Simulation summary

According to r2SCAN+rVV10, NbBiSrO5 [P21/c] has a density of 6.08 g/cm^3, a signed distance to the hull of all other phases (positive above) of 66 meV/atom and a crystal binding energy relative to isolated atoms of 5.79 eV atom⁻¹.